{"compound": "free-standing ZrO2 slab (parent phase: monoclinic P21/c, orientation: (100), cation layers: 6)", "system": "bare 1×2 slab", "method": "HSE06 on r2SCAN+rVV10 geometries", "remark": "this method missed its lab check; the k-mesh can miss a band edge", "ionisation energy (from the bulk band edge, mean of both faces) [eV]": 8.52}
{"compound": "freestanding HfO2 membrane with (010) faces and 6 cation layers, derived from the polar oIII polymorph (Pca2_1)", "system": "ε_biaxial = -1.5%, bare slab, polar axis ∥ [001]", "method": "r2SCAN+rVV10", "remark": "not checked against measurements; the k-mesh can miss a band edge", "ionisation energy (mean of both faces) [eV]": 7.56, "electron affinity (mean of both faces) [eV]": 3.49, "computed band gap (counting any surface states) [eV]": 4.08}
{"compound": "free-standing Hf0.5Zr0.5O2 slab (parent phase: monoclinic P21/c, orientation: (-111), cation layers: 5)", "system": "layer-by-layer Hf/Zr alternation, 2 O per surface exchanged for F (2 F per O) in a 44 Å² cell", "method": "one-shot HSE06 on r2SCAN+rVV10 orbitals and geometries", "remark": "not checked against measurements; the k-mesh can miss a band edge", "ionisation energy (face with the higher vacuum level) [eV]": 9.92, "ionisation energy (face with the lower vacuum level) [eV]": 9.05, "electron affinity (face with the higher vacuum level) [eV]": 4.38, "electron affinity (face with the lower vacuum level) [eV]": 3.51, "computed band gap (counting any surface states) [eV]": 5.54}
{"compound": "a free-standing (110) film of 7 cation layers cut from cubic (fluorite, Fm-3m) CeO2", "system": "bare", "method": "HSE06 on r2SCAN+rVV10 geometries", "remark": "this method missed its lab check; the k-mesh can miss a band edge", "ionisation energy (from the bulk band edge, mean of both faces) [eV]": 6.11}
{"compound": "isolated AlN(0001) slab of 7 cation planes built from the P6_3mc wurtzite phase", "system": "2×2 periodicity, ion pairs adsorbed at 3 per 33 Å², OH⁻ on the positive side and H⁺ on the negative side", "method": "one-shot HSE06 on r2SCAN+rVV10 orbitals and geometries", "remark": "not checked against measurements; sensitive to the arrangement of H; the k-mesh can miss a band edge", "ionisation energy (polarization's positive face) [eV]": 6.02, "ionisation energy (polarization's negative face) [eV]": 4.14, "electron affinity (polarization's positive face) [eV]": 2.70, "electron affinity (polarization's negative face) [eV]": 0.82, "computed band gap (counting any surface states) [eV]": 3.32}
{"compound": "substrate-free (001) film of beta-Ga2O3 (C2/m) made up of 6 cationic layers", "system": "indexing cell 12.2 × 3.0 × 5.8 Å, surface cell 2×1, HF coverage per face: 4 per 37 Å²", "method": "one-shot HSE06 on r2SCAN+rVV10 orbitals and geometries", "remark": "this method missed its lab check; some molecules are loosely bound and turn easily; sensitive to the arrangement of H; the k-mesh can miss a band edge", "ionisation energy (from the bulk band edge, mean of both faces) [eV]": 10.32}
{"compound": "freestanding anatase (I41/amd) TiO2 (110) slab with 13 cation layers", "system": "adsorbate-free", "method": "one-shot HSE06 on r2SCAN+rVV10 orbitals and geometries", "remark": "this method missed its lab check; the k-mesh can miss a band edge", "ionisation energy (from the bulk band edge, mean of both faces) [eV]": 8.02}
{"compound": "a free-standing (101) film of 6 cation layers cut from rutile (P42/mnm) GeO2", "system": "2×1 cell, with 2 H2O taken up on each face per 46 Å² cell", "method": "r2SCAN+rVV10", "remark": "the same calculation in HSE06 missed its lab check; sensitive to the arrangement of H; the k-mesh can miss a band edge", "ionisation energy (from the bulk band edge, mean of both faces) [eV]": 7.28}